Simulation summary

At the AM05 level, CuAl2-type CrSb2 (ferromagnetic) shows a D(E) averaged from about 0.4 eV below to about 0.4 eV above E_F of 0.693 states/eV per atom, a DOS spin polarization near E_F of 19.82 % and a maximum site-projected spin moment of 1.971 Bohr magnetons. Experimentally, CrSb2 (phase not stated) has an ordered moment of 1.94 μB (for Cr, 4 K, neutron diffraction).

At the DFT-r2SCAN level, FeNiB2 [Pmn2_1, no. 31] shows a D(E) averaged from about 0.4 eV below to about 0.4 eV above E_F of 0.370 states/eV per atom.

At the DFT-r2SCAN level, RuCu4Al10 [R-3m, no. 166] (+2.4% (0001) biaxial strain) shows a D(E) averaged from about 0.4 eV below to about 0.4 eV above E_F of 0.329 states/eV per atom.

According to PW91, FeGa2Te4 [P-42m, no. 111] has a D(E) averaged from about 0.4 eV below to about 0.4 eV above E_F of 0.380 states/eV per atom and a maximum site-projected spin moment of 2.943 Bohr magnetons.